DFT results

Nb2Ru5GaB2 [P4/mbm] by r²SCAN => spectral reflectance R(λ) at 450 nm 52 %, spectral reflectance R(λ) at 550 nm 55 %, spectral reflectance R(λ) at 633 nm 55 %, spectral reflectance R(λ) at 650 nm 55 %
Ca₂Ge₄Ir₃ [Cmce, #64] by r²SCAN => density of states at the Fermi energy including spin-orbit interaction 0.52 per eV per atom
Pt₄Sr₂YZn₃ [P4̄m2, #115] by r²SCAN => optical dielectric constant (real part, 633 nm) -5.0, imaginary part of the dielectric function at 633 nm 16
AgLa₄Zn [P4/mmm, #123] by r²SCAN => plasma energy ħω_p 3.65 eV, rms band velocity at the Fermi level 4.37 ×10⁵ m/s, product of electrical resistivity ρ and carrier mean free path λ 17.1 ×10⁻¹⁶ Ω m², lowest Drude plasma frequency 2.84 eV, maximum Drude plasma frequency 3.99 eV, ρλ product along the best axis 14.2 ×10⁻¹⁶ Ω m²
AsNbRh [Pnma, #62] by r²SCAN => resistivity × MFP, worst axis 20.2 ×10⁻¹⁶ Ω m²
argyrodite Ag₇PS₆ by HSE06 => calculated energy gap 1.97 eV
GeTi [Pnma, #62] by r²SCAN => PDOS(EF) of titanium 3d orbitals per eV per atom of Ti 0.38, PDOS(EF) of germanium 4s orbitals per eV per atom of Ge 0.003, PDOS(EF) of germanium 4p orbitals per eV per atom of Ge 0.034
DyBi2O4Cl [P4/mmm] by r²SCAN => electron effective mass in the ab plane 0.25 m_0, electron effective mass along c 0.45 m_0
LaMn₂Rh₃ [P6/mmm, #191] by r²SCAN => resistivity × MFP, worst axis 22.3 ×10⁻¹⁶ Ω m²
silver copper sulfide [Pnma, #62] by r²SCAN => bulk-to-shear modulus ratio 2.67, speed of sound (longitudinal) 3.37 km s⁻¹, shear-wave speed cs 1.68 km s⁻¹, average speed of sound 1.89 km s⁻¹, characteristic Debye temperature Θ 215 K, minimum lattice contribution to the thermal conductivity 0.55 W/m-K
RaSiN2 [Cmce] by r²SCAN => silicon 3p occupation number per atom 1.2, mean energy of the filled silicon 3p states measured from the valence band edge -4.31 eV, nitrogen 2p occupation number per atom 4.7, mean energy of the filled nitrogen 2p states measured from the valence band edge -2.47 eV
Ga₃Mg₄ [P3̄, #147] by r²SCAN => ρ_calc 3.73 g/cc
SrPd5Sb2 [Immm] by r²SCAN => Pd–Sb nearest-neighbor distance 2.58 Å, Sr–Sb nearest-neighbor distance 3.40 Å
strontium stannate [P4/mbm, #127] by r²SCAN => Sn–O nearest-neighbor distance 2.05 Å, Sr–O nearest-neighbor distance 2.61 Å
Cu₂PuS₅Sr₂ [C2/m, #12] by r²SCAN => E_VBM − E_VBM(opposite spin) 0.19 eV, spin splitting between the conduction band edges 1.49 eV
SrIn2Cl4 [C2/m] by r2SCAN+rVV10 => magnitude of the In quadrupole coupling constant 83.2 MHz, maximum indium nuclear quadrupole resonance (NQR) frequency 13.5 MHz